{"formula": "rutile SnO2", "case": "vanadium on the tin site, spin magnetic moments of 0 and 1 μB in charge states +1 and 0, respectively", "xc": "HSE06 + one-dimensional multiphonon theory", "remark": "other routes probably dominate; depends on where the coupling is taken; such values missed their lab check badly, and real capture can be far faster", "direct multiphonon capture cross-section at 300 K (electron capture at charge +1) [cm²]": 1.2e-16, "direct multiphonon capture cross-section at 150 K (electron capture at charge +1) [cm²]": 1.4e-16, "direct multiphonon capture cross-section at 450 K (electron capture at charge +1) [cm²]": 1.2e-16, "direct multiphonon capture coefficient at 300 K (electron capture at charge +1) [cm³/s]": 3e-09, "activation energy of the capture cross-section near 300 K (electron capture at charge +1) [eV]": 0.00}
{"formula": "baddeleyite (ZrO2)", "case": "C_O, O site with 4 Zr ligands, mean bond length 2.21 Å, net spin moment 1 μB when the charge is -1 and 0 μB when it is -2", "xc": "r2SCAN + one-dimensional multiphonon theory with HSE06 coupling", "remark": "one charge is never the lowest (negative U); the host also self-traps holes; from an extrapolated curve; other routes probably dominate; such values missed their lab check badly, and real capture can be far faster", "direct multiphonon capture cross-section at 300 K (hole capture at charge -2) [cm²]": 1.6e-20}
{"formula": "4H-SiC", "case": "C_i-S_C associate, h configuration on the C sublattice, M(q = +1) = 1 μ_B, M(q = 0) = 0 μ_B, with the q = 0 state metastable", "xc": "r2SCAN + one-dimensional multiphonon theory with HSE06 coupling", "remark": "from an extrapolated curve; such values missed their lab check badly, and real capture can be far faster", "direct multiphonon capture cross-section at 300 K (hole capture at charge 0) [cm²]": 1.2e-17}
{"formula": "beta-Ga2O3", "sg": "C2/m", "case": "V_Ga-F_O associate, 4 O around the Ga site (mean 1.84 Å) and 3 Ga around the O site (mean 1.91 Å), M = 3 μ_B for charge +1, 2 μ_B for charge 0, charge 0 in its metastable form", "xc": "HSE06 + one-dimensional multiphonon theory", "remark": "the spin is unsure; the host also self-traps holes; other routes probably dominate; such values missed their lab check badly, and real capture can be far faster", "direct multiphonon capture cross-section at 300 K (hole capture at charge 0) [cm²]": 5.9e-18, "direct multiphonon capture cross-section at 150 K (hole capture at charge 0) [cm²]": 9.4e-18, "direct multiphonon capture cross-section at 450 K (hole capture at charge 0) [cm²]": 4.3e-18, "direct multiphonon capture coefficient at 300 K (hole capture at charge 0) [cm³/s]": 3.6e-11, "activation energy of the capture cross-section near 300 K (hole capture at charge 0) [eV]": -0.02}
{"formula": "α-Al2O3", "sg": "R-3c", "case": "C on Al's site next to a vacancy of O, net spin 0 μB at charge +3 and 1 μB at charge +2, in a metastable form at charge +2", "xc": "DD-r2SCAN + one-dimensional multiphonon theory with HSE06 coupling", "remark": "it has rearranged away from the named sites; one charge is never the lowest (negative U); an unsure charge correction; from an extrapolated curve; other routes probably dominate; such values missed their lab check badly, and real capture can be far faster", "direct multiphonon capture cross-section at 300 K (electron capture at charge +3) [cm²]": 9.3e-24}
{"formula": "zinc oxide (ZnO)", "case": "V_O-S_O associate, spin magnetic moments of 1 and 0 μB in charge states +1 and 0, respectively", "xc": "HISS + one-dimensional multiphonon theory with HSE06 coupling", "remark": "one charge is never the lowest (negative U); near or past the s-wave limit, so it only shows fast capture; such values missed their lab check badly, and real capture can be far faster", "direct multiphonon capture cross-section at 300 K (electron capture at charge +1) [cm²]": 2.2e-12}
{"formula": "bixbyite In2O3", "sg": "Ia-3", "case": "Au_In, In site type: 6 × O at mean 2.18 Å, spin polarization 1 μB at q = +1 and 0 μB at q = 0, metastable minimum used for q = 0", "xc": "r2SCAN + one-dimensional multiphonon theory with HSE06 coupling", "remark": "one charge is never the lowest (negative U); the host also self-traps holes; from an extrapolated curve; such values missed their lab check badly, and real capture can be far faster", "direct multiphonon capture cross-section at 300 K (hole capture at charge 0) [cm²]": 1.5e-15}
{"formula": "diamond cubic Si", "sg": "Fd-3m", "case": "Sn on Si's site next to interstitial C, net spin 0 μB at charge 0 and 1 μB at charge -1", "xc": "HSE06 + one-dimensional multiphonon theory", "remark": "such values missed their lab check badly, and real capture can be far faster", "direct multiphonon capture cross-section at 300 K (electron capture at charge 0) [cm²]": 3.4e-14, "direct multiphonon capture cross-section at 150 K (electron capture at charge 0) [cm²]": 6.2e-14, "direct multiphonon capture cross-section at 450 K (electron capture at charge 0) [cm²]": 2.3e-14, "direct multiphonon capture coefficient at 300 K (electron capture at charge 0) [cm³/s]": 7e-07, "activation energy of the capture cross-section near 300 K (electron capture at charge 0) [eV]": -0.02}